Formula  Symmetry  Case  Theory  Calculated bandgap [eV]
W$_{5}$Ta$_{3}$  P4/mmm, #123  -  HSE06  0.00
RhNaS$_{2}$  P$\bar{3}$m1, #164  -  GW (G₀W₀@r²SCAN)  1.75
Si$_{2}$GeN$_{4}$  P2$_{1}$/m, #11  (010) face, 4.4 Å thick film  rSCAN  0.91
Sc3IrGa5  P-62m  -  HISS  0.00